Calculations on Cs2AuInBr6 in I4/mmm with PBE yield an atomic volume of 38.0 A^3/atom. With LDA, we obtain for Sb2IrCoO6 in P4mm a magnetic moment per atom of 0.21 Bohr magnetons per atom. Calculations on WNbO4 in Cmmm (-0.5% strain applied along the [010] axis) with PBEsol yield a near-Fermi-level density of states (DOS, window half-width ≈ 0.2 eV) of 0.474 states/eV per atom, a total energy per atom referenced to zero strain of 0.508 meV per atom and a uniaxial stress (+ tensile, − compressive) of -2.666 GPa. Calculations on a sheet of SnPtS4 (+2.4% biaxial strain in its plane) with PBE yield an E_vac − E_VBM of 6.13 eV. With PBEsol, we obtain for rock-salt tin monophosphide in Fm-3m a near-Fermi-level density of states (DOS, window half-width ≈ 0.2 eV) of 0.315 states/eV per atom, a Fermi-surface average of v_F of 14.08 10⁵ m/s and an E − E(I4mm) of -9.00 meV per atom. With PBEsol, we obtain for In2B2P3As in Pmm2 a ρ of 4.803 g/cm³, an average nearest-neighbor distance of 2.171 Å, an a of 3.562 Å, a cell length b of 7.262 Å, a lattice parameter c of 5.601 Å and an average of the 4 shortest interatomic distances from the B site of 2.086 Å. With MACE-MPA-0 (machine-learned potential), we obtain for CoAuCu2Sn4 in P2/m ((001) plane strained biaxially by -1%) an atomic volume of 19.7 A^3/atom. Calculations on InGaN2 in Cm (-1.5% strain applied along the [001] axis) with PBEsol yield a maximum first-shell N–neighbour separation r_max of 2.182 Å and a mean transverse normal strain of 0.375 %. With r2SCAN, we obtain for SnGe3Si12 in R3m ((0001) plane strained biaxially by -1.5%) a total energy per atom referenced to zero strain of 6.522 meV per atom and an average in-plane normal stress (+ tensile, − compressive) of -3.206 GPa. Calculations on GeSi3O8 in P3 with HSE06@PBE yield a computed minimum direct band gap of 6.782 eV. With HSE06@PBE, we obtain for NaMg4LaSb4 in P2/m (constrained to the NaMg4LaBi4 lattice) a computed band gap of 0.96 eV. Calculations on Ru2NiCu in R-3m with PBEsol yield an a of 2.599 Å, a lattice parameter c of 25.26 Å, a ρ of 10.93 g/cm³ and an average nearest-neighbor distance of 2.554 Å.